Calculated properties

compound & space group & functional & modulus of rigidity (G) [GPa] & tensile modulus [GPa] \\
\hline
SiB6As & P-1 & r²SCAN+rVV10 & 130 & 307 \\
cubic AuVO$_3$ & Pm$\bar{3}$m & r2SCAN meta-GGA & 60 & 166 \\